Calculated properties

Compound, Symmetry, Case, Theory, Remark, Result, experiment
BaCdPF, P4/nmm, +3% biaxial strain in the (001) plane, LDA, doubtful, static k value 20, -
WP (tungsten monophosphide), P6̄m2, -, LDA, -, ΔE_f -0.5 eV/atom, -
AuO₂ (gold dioxide), Fd3̄m, -, r²SCAN+D3(BJ), doubtful, electronic density of states near the Fermi level (within about 0.4 eV) 0.855 states/eV per atom, -
Ca₆SnGeO₂, P4/mmm, -, SevenNet-l3i5 (machine-learned potential), -, min. optical phonon freq. at Γ (imag. as negative) 54.75 1/cm, -
Sc₂AlN₃, Immm, "+1% biaxial strain in the (001) plane, other dimensions held", MS2, doubtful, electron band mass 0.34 m_0, -
FeGeSi, Ima2, no spin, LDA, doubtful, electronic density of states near the Fermi level (within about 0.4 eV) 0.807 states/eV per atom, -
Mn₅C₂, C2/c, -3% biaxial strain in the (001) plane, GGA-PBEsol, -, electronic density of states near the Fermi level (within about 0.4 eV) 1.133 states/eV per atom; strain-induced change in total energy 28.42 meV atom⁻¹; mean in-plane stress (negative in compression) -15.46 GPa, -
ScAlPAs, Pmn2₁, -, GGA-PBEsol, -, average volume per atom 22 Å³/atom, -
B₂NP, R3m, -, SCAN, -, electron band mass 0.40 m_0, -
zinc-blende ZnSe, F-43m, -, GGA-PBEsol, -, calculated energy gap 1.2 eV, "band gap = 2.7 eV (zincblende, 298 K)"
SnS2, -, sheet, GGA-PBE, -, E_vac − E_VBM 6.8 eV, -
PbSrZr2O6, P4/mmm, -, SCAN, doubtful, electron band mass 0.83 m_0, -